At the PET-MAD-S 1.6 (machine-learned potential) level, 2H-SiC (space group P63mc) (started as wurtzite) shows an energy relative to the P3m1 structure of 9.78 meV/atom.